Computed values

We ran revPBE on Ag3 Zn7 (#156) and found that its bulk modulus is 83 GPa.
We ran optB86b-vdW on a delta′-Ti2N(001) slab (4.4 Å thick film) (remark: doubtful: it includes the strain energy of another functional's geometry) and found that its surface energy is 2.0 J/m2.